Simulation summary

an isolated pair of neutral F and Co atoms, lowest electronic state found; scalar-relativistic r2SCAN; energy of the next electron configuration found above the lowest (1.4 Å apart) 0.04 eV; energy of the next electron configuration found above the lowest (1.5 Å apart) 0.13 eV
pair of neutral Zn and Pb atoms in vacuum, lowest electronic state found; scalar-relativistic r2SCAN; energy of the next electron configuration found above the lowest (0.35 Å apart) 0.80 eV; energy of the next electron configuration found above the lowest (0.4 Å apart) 0.20 eV; energy of the next electron configuration found above the lowest (1 Å apart) 0.30 eV; energy of the next electron configuration found above the lowest (1.1 Å apart) 0.23 eV; energy of the next electron configuration found above the lowest (1.2 Å apart) 0.31 eV; energy of the next electron configuration found above the lowest (1.3 Å apart) 0.75 eV
pair of neutral Tc and Hg atoms in vacuum, lowest electronic state found; scalar-relativistic r2SCAN; energy of the next electron configuration found above the lowest (2.6 Å apart) 0.17 eV
an isolated pair of neutral He and Kr atoms, lowest electronic state found; scalar-relativistic r2SCAN; energy of the next electron configuration found above the lowest (0.07 Å apart) 0.72 eV; energy of the next electron configuration found above the lowest (0.1 Å apart) 0.31 eV; energy of the next electron configuration found above the lowest (0.125 Å apart) 0.16 eV; energy of the next electron configuration found above the lowest (0.15 Å apart) 0.23 eV; energy of the next electron configuration found above the lowest (0.2 Å apart) 0.41 eV; energy of the next electron configuration found above the lowest (0.25 Å apart) 0.53 eV